Computed values

r2SCAN+U predicts that MnTl2O3 (C2/c, monoclinic) has a ΔHf of -1.26 eV atom⁻¹. r2SCAN+rVV10 predicts that Ti2ClF5 (Amm2) has a ΔHf of -3.36 eV atom⁻¹.